DFT results

| Crystal | Space group | Case | Functional | Remark | Result |
|---|---|---|---|---|---|
| gaseous NiOF | - | name: fluorooxonickel | ωB97X-D3(BJ) | - | Hirshfeld atomic charge of Ni 0.58 e; Hirshfeld atomic charge of O -0.24 e; Hirshfeld atomic charge of F -0.34 e; Hirshfeld spin population on the Ni atom 1.80; Hirshfeld spin population on the O atom 1.09; Hirshfeld spin population on the F atom 0.11 |
| 2H-AlN | - | V_N-O_N complex, most stable configuration of each charge state | DFT-HSE06 | the pair may not be bound; not checked against measurements | change in defect formation energy at -1.5% volumetric strain under hydrostatic deformation, charge state +2, Fermi level at the VBM -19 meV; change in defect formation energy at +1.5% volumetric strain under hydrostatic deformation, charge state +2, Fermi level at the VBM 9 meV; ΔE_form (-2% biaxial strain, (001) plane, q = +2, EF at VBM) -385 meV; ΔE_form (+2% biaxial strain, (001) plane, q = +2, EF at VBM) 306 meV; E_form(ε = -1%) − E_form(ε = 0), uniaxial σ ∥ [100], q = +2, EF = EV, lowest-energy orientation -83 meV; E_form(ε = +1%) − E_form(ε = 0), uniaxial σ ∥ [100], q = +2, EF = EV, lowest-energy orientation 57 meV |
| OH-terminated a-InGaZnO4 (rearranged) after substitution of Br for 3.4 OH per nm² | - | reaction OH(surface) + 1/2 Br2(g) → Br(surface) + 1/2 O2(g) + 1/2 H2(g), cell area 1.16 nm² | RPBE//r2SCAN+rVV10 | not checked against measurements; a rebuilt layer, which a real surface needn't reach; one patch of a glass that a learned potential made | ΔEr averaged over coverage from 0 to this value 1.14 eV |
| In-Ga-Zn oxide (amorphous, 5:1:3 metal atomic ratio) | - | O atom (bonded to 3 In and 1 Zn; 2.57 Å from the defect) at an O vacancy (charge +2; the missing O was bonded to 3 In and 1 Ga; nearest metals In at 2.3 Å, In at 2.3 Å, Ga at 2.5 Å, In at 2.6 Å and In at 3.4 Å) | DFT-r2SCAN | not checked against measurements; a learned potential made the glass; without the cell's charged background, about 0.2 eV higher per unit of positive charge; with the core hole its sign may differ | initial-state O 1s core-level binding energy shift relative to the O average in the defect-free film 0.18 eV; change in the atom's initial-state O 1s binding energy on introducing the defect 0.25 eV |
| e + MoO2FCl → Cl + MoO2F+ + 2e (dissociative ionization, gas phase) | - | - | PBE0-D3(BJ)//ωB97X-D3(BJ) | not checked against measurements | 0 K thermochemical limit for the reaction 13.85 eV |
| anatase TiO2 | I41/amd | Cu_Ti, charge +2, spin 5/2, about Cs symmetry, nucleus: O with 2 Ti at 1.92 to 1.95 Å and 1 Cu at 1.98 Å, 1.98 Å from the atom with the most spin, mean of 2 alike | DFT-HSE06 | a lower, rearranged state exists | smallest-magnitude principal value of the ¹⁷O hyperfine tensor -8.68 MHz; oxygen-17 hyperfine interaction tensor eigenvalue with the middle absolute value -10.6 MHz; largest-magnitude principal value of the ¹⁷O hyperfine tensor -24.0 MHz; core correction A1c to the ¹⁷O Fermi-contact hyperfine coupling 4.81 MHz |
| methyl-terminated amorphous SiO2 with residual OH (2.8 Si-CH3 and 1.4 OH per nm²), a model of SiOCH | - | reaction O-H* + Ru(acac)2(CO)2 → O-Ru(acac)(CO)2* + Hacac (Ru(acac)2(CO)2 = bis(acetylacetonato)dicarbonylruthenium) at a full inhibitor layer of bis(dimethylamino)dimethylsilane (bound by SiMe2(NMe2)2 + H* → SiC4H12N* + C2H7N; 0.7 per nm²), in-plane cell area 1.45 nm², pressure of the gas 10 Pa | transition-state theory on ωB97M-V//r2SCAN+rVV10 | not checked against measurements; one patch of a glass that a learned potential made; the slab may have a lower form; with estimated vibrations | Arrhenius activation energy for desorption of the gaseous product at 250 °C 1.27 eV; log10(k_des/s⁻¹) of the gaseous product at 250 °C 6.6 |
| gas-phase reaction Pt(C5Me5)Me3 → Pt(C5Me5)Me2 + Me | - | - | PBE0-D3(BJ) | not checked against measurements | bond strength as the dissociation enthalpy at T = 298 K 210.6 kJ/mol; ΔrS(298 K, 1 bar) 173 J/(mol K) |
| Mo(100) slab, initially bare, with S surface coverage of 5.1 atoms per square nanometre | - | cell area 0.79 nm² | rev-vdW-DF2//r2SCAN+rVV10 | r2SCAN+rVV10 missed its lab check on level shifts; r2SCAN+rVV10's magnetism here may be an artefact | work function 4.25 eV; change in work function from the unmodified surface -0.11 eV |
| clean W(110) | - | HfCl4 adsorbed on a full inhibitor layer of butylamine (bound by BuNH2 → C4H10N* + ½ H2; 6.1 per nm²), less one molecule per cell,, in-plane cell area 1.48 nm², pressure of the gas 10 Pa | transition-state theory on optB88-vdW//r2SCAN+rVV10 | not checked against measurements; with estimated vibrations | base-10 logarithm of the equilibrium fractional coverage of the intact adsorbate at 250 °C, without reactions -8.1 |
| free-standing (111) slab of polar orthorhombic (Pca21) HfO2 with 8 cation layers | - | P ∥ c, 4 H2O(ads) per face and 1 H⁺ transferred (+ face → − face) per 45 Å² cell | r2SCAN on r2SCAN+rVV10 geometries | not checked against measurements | surface energy σ (mean of both faces, relative to the crystal and free H2O at 0 K) -0.33 J/m²; energy measured from the monoclinic (P21/c) bulk and a reservoir of free H2O at 0 K 3.8 meV per cation; energy of the parent bulk crystal relative to the bulk monoclinic (P21/c) phase 61.7 meV per cation; H2O adsorption energy per cell relative to the bare film (negative = favorable) -10.881 eV |
| diamond cubic Si | Fd-3m | Hf_i, total magnetization (μB): 2 for q = +2, 3 for q = +1 | HISS | the spin is unsure; such values missed their lab check | lattice relaxation energy in charge state +2, starting from the relaxed structure of charge state +1 0.09 eV; Huang–Rhys factor in charge state +2, starting from the geometry of charge state +1 3.2; effective phonon energy at charge +2, +2/+1 configuration coordinate 27 meV; lattice relaxation energy in charge state +1, starting from the relaxed structure of charge state +2 0.08 eV; Huang–Rhys factor in charge state +1, starting from the geometry of charge state +2 3.0; effective phonon energy at charge +1, +2/+1 configuration coordinate 28 meV |
| dissociation of RuOCl4⁻ into RuCl4⁻ and O in the gas phase | - | - | ωB97M-V//ωB97X-D3(BJ) | not checked against measurements; unsure, as CCSD(T) disagrees | dissociation energy at 0 K 3.35 eV |
| clean C54-TiSi2(001) slab | - | surface Ti atom (bonded to 7 Si, and to Cl of the adsorbate; 0.1 Å above the adsorbate-free surface's top heavy atom) beside intact adsorbed AlCl3, coverage 0.64 × 10¹⁴ cm⁻² | RPBE ΔSCF on r2SCAN+rVV10 geometries | its lab check passed, but had no case like this; the thin slab distorts; the surface is metastable, as it has a lower form; its calibration, in a metal, may not carry over; at best metastable, as a reacted form is lower; a bond of the surface opens | Ti 2p3/2 core-level binding energy relative to EF (calibrated against one experimental peak) 454.02 eV |
| pair of neutral Lu and W atoms in vacuum | - | interaction energy as a fraction of the bare internuclear repulsion, lowest state identified | scalar-relativistic r2SCAN | not checked against measurements; lacks spin-orbit coupling, which matters here | screening function at an interatomic distance of 1.8 Å 7.16e-05; screening function at an interatomic distance of 2 Å -6.95e-06; screening function at an interatomic distance of 2.2 Å -3.84e-05 |
| CH adsorbate on Mo3Si(110), Si-terminated | - | - | RPBE//rev-vdW-DF2 | the same calculation in rev-vdW-DF2 missed its lab check | formation energy relative to CH4(g) and H2(g) 1.67 eV |